Formula & Symmetry & Method & Volume [Å³ per atom] \\
\hline
cubic TaNiGa & F-43m, cubic & r²SCAN & 15.4 \\
Zr5Sn4 & P63/mcm & r²SCAN & 22.3 \\
Zn2GeSiAs4 & I-4 & r2SCANh & 21.9 \\
TaNbO5 & Pmc21 & r2SCAN+rVV10 & 12.2 \\